First-principles data

BaSrZn₆In [P3m1]
functional: SCAN+rVV10
remark: doubtful: it includes the strain energy of another functional's geometry
enthalpy of mixing ΔH_mix from the P3̄m1 end members Sr₂Zn₆In and Ba₂Zn₆In: 6.878 meV/atom